First-principles data

We ran PBEsol+DMFT on a sheet of ordered NiTe0.5Se1.5 (space group R-3m) (thickness 1 layer) and found that its largest lasting moment of a d shell in the paramagnet is 0.073 μB, its largest instantaneous moment of a d shell is 1.099 μB and its mass enhancement of the quasiparticles is 1.105.
When a (100) film of Pt4Ni4Ga (film thickness ~8 Å, plane indexed on the ordered lattice, Au replacing the outermost Ni atoms) is calculated with PBEsol+DMFT, the largest lasting moment of a d shell in the paramagnet is 0.312 μB, the largest instantaneous moment of a d shell is 1.038 μB and the mass enhancement of the quasiparticles is 1.491.
We ran PBEsol+DMFT on a Mg-for-Al substitution in gamma-TiAl (12.5% Mg substitution) and found that its largest lasting moment of a d shell in the paramagnet is 0.356 μB and its largest instantaneous moment of a d shell is 1.683 μB.
We ran PBEsol+DMFT on LaRhNiSnSb (space group P4/nmm) and found that its largest lasting moment of a d shell in the paramagnet is 0.144 μB, its largest instantaneous moment of a d shell is 1.178 μB and its mass enhancement of the quasiparticles is 1.153.
When Ru5Co3Ge2Si6 (space group P4mm) is calculated with PBEsol+DMFT, the largest lasting moment of a d shell in the paramagnet is 0.306 μB and the largest instantaneous moment of a d shell is 1.414 μB.
When TiTa2Ge6 (001) (space group C222) (d_slab = 6.7 Å) is calculated with PBEsol+DMFT, the largest lasting moment of a d shell in the paramagnet is 0.187 μB, the largest instantaneous moment of a d shell is 1.627 μB and the mass enhancement of the quasiparticles is 1.049.
When a Sb-for-Co substitution in B20 CoSi (space group P2_13) (25% Sb substitution) is calculated with PBEsol+DMFT, the largest lasting moment of a d shell in the paramagnet is 0.116 μB and the largest instantaneous moment of a d shell is 1.352 μB.
When Heusler LiNi2Ge (space group Fm-3m) is calculated with PBEsol+DMFT, the largest lasting moment of a d shell in the paramagnet is 0.095 μB and the largest instantaneous moment of a d shell is 0.958 μB.
We ran PBEsol+DMFT on MnAl (space group P4/mmm) and found that its largest lasting moment of a d shell in the paramagnet is 2.258 μB and its largest instantaneous moment of a d shell is 2.755 μB.
We ran PBEsol+DMFT on a Zn-for-Co substitution in Co2P2O7 (space group C2/m) (1 in every 6 substituted) and found that its largest lasting moment of a d shell in the paramagnet is 2.912 μB and its largest instantaneous moment of a d shell is 2.928 μB.
When Pt substituting for Co in RuCoCu2 (space group P4/mmm) (1 in 9) is calculated with PBEsol+DMFT, the largest lasting moment of a d shell in the paramagnet is 1.327 μB and the largest instantaneous moment of a d shell is 1.747 μB.
We ran PBEsol+DMFT on a Mo-for-Sb substitution in tetradymite-type Sb2SeTe2 (space group R-3m) (1 in every 14 substituted) and found that its largest lasting moment of a d shell in the paramagnet is 2.685 μB and its largest instantaneous moment of a d shell is 2.974 μB.
When Ni2SnAs (001) (space group Pmmn) (d_slab = 6.5 Å) is calculated with PBEsol+DMFT, the largest lasting moment of a d shell in the paramagnet is 0.056 μB, the largest instantaneous moment of a d shell is 0.971 μB and the mass enhancement of the quasiparticles is 1.219.
We ran PBEsol+DMFT on VNi2Ga (space group P6_3/mmc) and found that its largest lasting moment of a d shell in the paramagnet is 0.446 μB and its largest instantaneous moment of a d shell is 2.015 μB.
We ran PBEsol+DMFT on VPd (space group Pnma) and found that its largest lasting moment of a d shell in the paramagnet is 1.096 μB, its largest instantaneous moment of a d shell is 2.209 μB and its mass enhancement of the quasiparticles is 1.996.
When Pt2NiZn (100) (space group I4/mmm) (d_slab = 5.8 Å) is calculated with PBEsol+DMFT, the largest lasting moment of a d shell in the paramagnet is 0.698 μB, the largest instantaneous moment of a d shell is 1.058 μB and the mass enhancement of the quasiparticles is 2.328.
We ran PBEsol+DMFT on a Mo-for-Fe substitution (next to 4 Al and 10 Fe) in Fe3Al (space group P4/mmm) (1 in every 24 substituted) and found that its largest lasting moment of a d shell in the paramagnet is 1.979 μB and its largest instantaneous moment of a d shell is 2.401 μB.
We ran PBEsol+DMFT on Ti2PtAl3 (space group Cmmm) and found that its largest lasting moment of a d shell in the paramagnet is 0.266 μB, its largest instantaneous moment of a d shell is 1.647 μB and its mass enhancement of the quasiparticles is 1.245.
When Fe (0001) (space group R-3m) (d_slab = 3.9 Å) is calculated with PBEsol+DMFT, the largest lasting moment of a d shell in the paramagnet is 0.789 μB, the largest instantaneous moment of a d shell is 2.019 μB and the mass enhancement of the quasiparticles is 2.044.
We ran PBEsol+DMFT on a Ca-for-Mg substitution in Rb2MgMnF6 (space group Fm-3m) (1 in every 4 substituted) and found that its largest lasting moment of a d shell in the paramagnet is 4.922 μB and its largest instantaneous moment of a d shell is 4.930 μB.
We ran PBEsol+DMFT on Sr2CoO2Br2 (space group I4/mmm) and found that its largest lasting moment of a d shell in the paramagnet is 2.865 μB and its largest instantaneous moment of a d shell is 2.894 μB.
When a sheet of TiF (space group R-3m) (thickness 1 layer) is calculated with PBEsol+DMFT, the largest lasting moment of a d shell in the paramagnet is 0.072 μB, the largest instantaneous moment of a d shell is 1.552 μB and the mass enhancement of the quasiparticles is 1.247.
When a Co-for-Ni substitution (next to 6 Fe and 6 Ni) in Fe2Ni7 (space group P-31m) (1 in every 21 substituted) is calculated with PBEsol+DMFT, the largest lasting moment of a d shell in the paramagnet is 2.232 μB and the largest instantaneous moment of a d shell is 2.582 μB.
We ran PBEsol+DMFT on an In-for-Al substitution in Cr3Al (space group Pm-3n) (25% In substitution) and found that its largest lasting moment of a d shell in the paramagnet is 0.235 μB and its largest instantaneous moment of a d shell is 2.018 μB.
When TaNbV2N4 (space group P-6m2) is calculated with PBEsol+DMFT, the largest lasting moment of a d shell in the paramagnet is 0.127 μB and the largest instantaneous moment of a d shell is 1.697 μB.
When FePtCu2 (space group I-4m2) is calculated with PBEsol+DMFT, the largest lasting moment of a d shell in the paramagnet is 2.664 μB and the largest instantaneous moment of a d shell is 2.828 μB.
We ran PBEsol+DMFT on a Fe-for-Co substitution in MnCoNi2 (space group P4/mmm) (25% Fe substitution) and found that its largest lasting moment of a d shell in the paramagnet is 2.972 μB and its largest instantaneous moment of a d shell is 3.287 μB.
When a neutral C-on-N antisite in a sheet of NiCuC4N4 (20-atom cell) is calculated with PBEsol+DMFT, the largest lasting moment of a d shell in the paramagnet is 0.636 μB and the largest instantaneous moment of a d shell is 0.836 μB.
When MgV2ZrO6 (space group R3) is calculated with PBEsol+DMFT, the largest lasting moment of a d shell in the paramagnet is 1.929 μB and the largest instantaneous moment of a d shell is 2.140 μB.
When Cr2InS4 (space group I41/amd) is calculated with PBEsol+DMFT, the largest lasting moment of a d shell in the paramagnet is 3.252 μB and the largest instantaneous moment of a d shell is 3.469 μB.
We ran PBEsol+DMFT on a neutral Rh vacancy in Zr2RhPt3Si4 (space group P-4m2) (40-atom cell) and found that its largest lasting moment of a d shell in the paramagnet is 0.048 μB and its largest instantaneous moment of a d shell is 1.193 μB.
We ran PBEsol+DMFT on a Cr-for-Ti substitution in L12 TiPt3 (1 in every 8 substituted) and found that its largest lasting moment of a d shell in the paramagnet is 4.322 μB and its largest instantaneous moment of a d shell is 4.406 μB.